{"compound": "amorphous In-Ga-Zn oxide (In:Ga:Zn = 2:3:1)", "system": "Ga atom (bonded to 4 O; 3.60 Å from the defect) at interstitial H (charge +1; as a hydroxyl; nearest metals Ga at 2.4 Å, Ga at 2.6 Å, In at 2.7 Å, Ga at 2.8 Å and Ga at 3.0 Å)", "method": "r2SCAN", "remark": "not checked against measurements; a learned potential made the glass; without the cell's charged background, about 0.2 eV higher per unit of positive charge; with the core hole its sign may differ", "initial-state Ga 1s core-level shift (CLS) from the mean Ga binding energy in the defect-free film [eV]": 0.06, "defect-induced initial-state shift in the Ga 1s binding energy of the same atom [eV]": -0.04}
{"compound": "non-crystalline Ga2O3", "system": "Ga atom (bonded to 5 O; to 4 O without the defect; 2.56 Å from the defect) at interstitial H (charge -1; as a hydroxyl; nearest metals Ga at 2.5 Å, Ga at 2.6 Å, Ga at 3.1 Å, Ga at 3.1 Å and Ga at 3.2 Å)", "method": "r2SCAN", "remark": "not checked against measurements; a learned potential made the glass; metals trap two of the electrons; includes a lasting rearrangement of the glass; without the cell's charged background, about 0.2 eV higher per unit of positive charge; with the core hole its sign may differ", "initial-state Ga 1s core-level shift (CLS) from the mean Ga binding energy in the defect-free film [eV]": -0.01, "defect-induced initial-state shift in the Ga 1s binding energy of the same atom [eV]": -0.42}
{"compound": "amorphous In-Ga-Zn oxide (In:Ga:Zn = 1:4:1)", "system": "Ga atom (bonded to 4 O; 3.08 Å from the defect) at an O vacancy with one H 2.0 Å away (charge -1; as H on metal; the missing O was bonded to 1 In and 2 Ga; the metals nearest to the vacant site are Ga at 1.5 Å, In at 1.6 Å, Ga at 2.3 Å, Ga at 3.3 Å and Zn at 3.6 Å)", "method": "r2SCAN", "remark": "not checked against measurements; a learned potential made the glass; metals trap two of the electrons, and in HSE06 such forms are almost never as stable as charge +1; without the cell's charged background, about 0.2 eV higher per unit of positive charge; with the core hole its sign may differ", "initial-state Ga 1s core-level shift (CLS) from the mean Ga binding energy in the defect-free film [eV]": 0.05, "defect-induced initial-state shift in the Ga 1s binding energy of the same atom [eV]": 0.03}
{"compound": "indium gallium oxide (amorphous, 1 In per 2 Ga)", "system": "Ga atom (bonded to 4 O; 2.65 Å from the defect) at interstitial H (charge -1; as a hydroxyl; nearest metals Ga at 2.3 Å, Ga at 2.5 Å, Ga at 2.5 Å, Ga at 2.6 Å and In at 3.0 Å)", "method": "r2SCAN", "remark": "not checked against measurements; a learned potential made the glass; metals trap two of the electrons, and in HSE06 such forms are almost never as stable as charge +1; includes a lasting rearrangement of the glass; without the cell's charged background, about 0.2 eV higher per unit of positive charge; with the core hole its sign may differ", "initial-state Ga 1s core-level shift (CLS) from the mean Ga binding energy in the defect-free film [eV]": -0.01, "defect-induced initial-state shift in the Ga 1s binding energy of the same atom [eV]": 0.10}